Simulation summary

We ran PET-OMat-S (machine-learned potential) on Zn3TeN4 in Pmn21 and found that its VRH shear modulus G is 70.89 GPa, its aggregate Young's modulus Y (VRH) is 180.1 GPa, its highest zone-center phonon frequency of the computed cell is 651.8 cm-1, its polycrystalline Poisson's ratio ν (Hill average) is 0.270, its aggregate compressional wave velocity VP is 6.094 km/s and its polycrystalline shear wave velocity is 3.419 km/s.
When Al3InN4 in P-43m, No. 215 is calculated with PBEsol, the VRH shear modulus G is 95.32 GPa, the aggregate Young's modulus Y (VRH) is 243.8 GPa, the mixing energy relative to InN and AlN in the F-43m structure is 45.01 meV per atom, the polycrystalline Poisson's ratio ν (Hill average) is 0.279, the Vickers hardness (empirical model) is 14.39 GPa and the aggregate compressional wave velocity VP is 8.317 km/s.
We ran PBE on Ga2SbP in P-4m2, No. 115 and found that its VRH shear modulus G is 36.39 GPa, its aggregate Young's modulus Y (VRH) is 89.90 GPa, its mixing energy relative to GaSb and GaP in the F-43m structure is 74.70 meV per atom, its polycrystalline Poisson's ratio ν (Hill average) is 0.235, its aggregate compressional wave velocity VP is 4.669 km/s and its polycrystalline shear wave velocity is 2.748 km/s.
When GeSi13 in R3m, No. 160 is calculated with MACE-MPA-0 (machine-learned potential), the VRH shear modulus G is 48.27 GPa, the aggregate Young's modulus Y (VRH) is 121.8 GPa, the elastic stiffness constant C11 is 161.0 GPa, the elastic stiffness constant C12 is 53.39 GPa, the elastic stiffness constant C13 is 41.08 GPa and the elastic stiffness constant C33 is 172.2 GPa.
When Sc2AlIn3N6 in P1, No. 1 is calculated with MACE-MPA-0 (machine-learned potential), the VRH shear modulus G is 50.30 GPa, the aggregate Young's modulus Y (VRH) is 132.8 GPa, the highest zone-center phonon frequency of the computed cell is 585.0 cm-1, the mixing energy relative to ScIn2N3 and ScAl2N3 in the Cc structure is 18.94 meV per atom, the polycrystalline Poisson's ratio ν (Hill average) is 0.320 and the aggregate compressional wave velocity VP is 6.056 km/s.
We ran PET-OMat-S (machine-learned potential) on In3AlGa2N6 in P31m and found that its VRH shear modulus G is 76.95 GPa, its aggregate Young's modulus Y (VRH) is 194.8 GPa, its highest zone-center phonon frequency of the computed cell is 675.8 cm-1 and its mixing energy relative to InGaN2 and InAlN2 in the P3m1 structure is -1.172 meV per atom.
When Ag2CuAl in I-4m2, No. 119 is calculated with EAM (force field), the VRH shear modulus G is 37.74 GPa, the aggregate Young's modulus Y (VRH) is 102.7 GPa, the elastic stiffness constant C11 is 151.8 GPa, the elastic stiffness constant C12 is 111.8 GPa, the elastic stiffness constant C13 is 107.0 GPa and the elastic stiffness constant C33 is 154.2 GPa.
We ran rigid-ion Morse (force field) on Sn3SiO8 in C2/m, No. 12 and found that its VRH shear modulus G is 119.8 GPa and its aggregate Young's modulus Y (VRH) is 306.7 GPa.
When Zn5S4Te in I-4m2, No. 119 is calculated with PET-OMat-S (machine-learned potential), the VRH shear modulus G is 29.10 GPa, the aggregate Young's modulus Y (VRH) is 75.44 GPa, the elastic stiffness constant C11 is 110.6 GPa, the elastic stiffness constant C12 is 25.86 GPa, the elastic stiffness constant C13 is 49.57 GPa and the elastic stiffness constant C33 is 84.73 GPa.
When Ca3CTe in Pm-3m, No. 221 is calculated with PBE (remark: doubtful), the VRH shear modulus G is 38.01 GPa, the aggregate Young's modulus Y (VRH) is 86.58 GPa, the elastic stiffness constant C11 is 97.39 GPa, the elastic stiffness constant C12 is 11.24 GPa, the elastic stiffness constant C44 is 34.96 GPa and the polycrystalline Poisson's ratio ν (Hill average) is 0.139.
We ran PBEsol on BaTe2S in P-421m, No. 113 and found that its VRH shear modulus G is 13.97 GPa, its aggregate Young's modulus Y (VRH) is 36.19 GPa, its elastic stiffness constant C11 is 37.97 GPa, its elastic stiffness constant C12 is 28.78 GPa, its elastic stiffness constant C13 is 21.49 GPa and its elastic stiffness constant C33 is 45.64 GPa.
When InGa7Al2As10 in Pm, No. 6 is calculated with PET-OMat-S (machine-learned potential), the VRH shear modulus G is 36.26 GPa, the aggregate Young's modulus Y (VRH) is 90.37 GPa, the highest zone-center phonon frequency of the computed cell is 355.8 cm-1 and the mixing energy relative to In4AlAs5 and Ga4AlAs5 in the Cm structure is 6.477 meV per atom.